{"compound": "Te2SeO7", "space_group": "Pmn21", "system": "sheet, 2 layers", "method": "r2SCAN+D3(BJ)", "hole mass (harmonic mean over directions) [m_e]": 1.342}
{"compound": "NiRuY2", "space_group": "P4/mmm, tetragonal", "system": "(110)-oriented surface, slab thickness = 4.7 Å", "method": "HSE06", "remark": "doubtful: it includes the strain energy of another functional's geometry", "surface energy [J/m²]": 1.37}
{"compound": "In2TlN3O6", "space_group": "C2, monoclinic", "method": "PBEsol", "remark": "doubtful", "mean electronic relative permittivity": 6.380, "long-wavelength refractive index (mean over directions)": 2.526}
{"compound": "GaAuTe2", "space_group": "P1, triclinic", "system": "I dopant on a Te site (site 1 of 4), 1/12 substitution", "method": "r2SCAN+D3(BJ)", "remark": "doubtful", "substitution energy [eV]": 0.16}
{"compound": "hexagonal MgB2", "system": "Ti dopant on a Mg site, 1/8 substitution", "method": "r²SCAN", "substitution energy [eV]": -2.18}
{"compound": "CuRh6Mg5", "space_group": "Immm, orthorhombic", "system": "(001)-oriented surface, slab thickness = 13.0 Å", "method": "r²SCAN", "mean distance to the nearest neighbour [Å]": 2.601, "distance between the film's outermost nuclei [Å]": 11.31, "shortest distance between two atoms [Å]": 2.523}
{"compound": "GaMg3Ca2", "space_group": "R-3m, rhombohedral", "method": "OFR2", "formation energy [eV per atom]": -0.21}
{"compound": "AlZrMg", "space_group": "P-62m, hexagonal", "system": "Zn dopant on an Al site (next to 2 Al, 3 Mg and 6 Zr), 1/9 substitution", "method": "r2SCAN+rVV10", "density of states within about 0.4 eV of the Fermi level [states/eV per atom]": 0.530}